Computed values

Cs2Ca2PAs (P4mm), Na substituting for Ca, 1 in 8; HSE06 hybrid DFT (remark: doubtful: it includes the strain energy of another functional's geometry); substitution energy: 2.39 eV
V3Mo3Si2 (R32), Al substituting for Si, 1 in 8; BEEF-vdW; substitution energy: 0.90 eV
TaMoCo3Al7 (P1), Si substituting for Al (next to 10 Al, 1 Mo and 1 Ta), 1 in 21; DFT (PBEsol); substitution energy: -0.07 eV
NbNi2Al5 (C2/m, no. 12), Fe atom occupying a Ni lattice site (Fe_{Ni}), 1 in every 8 substituted; DFT (PBEsol) (remark: doubtful); substitution energy: 0.42 eV
Ag2TeS2Se (Cc, no. 9), Bi atom occupying a Te lattice site (Bi_{Te}), 1 in every 8 substituted; r2SCAN meta-GGA; substitution energy: -0.21 eV
Ta2RuPt (I4/mmm, no. 139), Co atom occupying a Ru lattice site (Co_{Ru}), 1 in every 8 substituted; HSE06 hybrid DFT; substitution energy: 1.43 eV
CaCu3 (R-3m, no. 166), Hf atom occupying a Ca lattice site (Hf_{Ca}), 1 in every 8 substituted; SCAN+rVV10 (remark: doubtful: it includes the strain energy of another functional's geometry); substitution energy: 1.19 eV
Ga5Al3P6As2 (Cm, no. 8), C atom occupying a P lattice site (C_{P}) (site 4 of 6), 1 in every 12 substituted; r²SCAN+D3(BJ)-ATM; substitution energy: 3.00 eV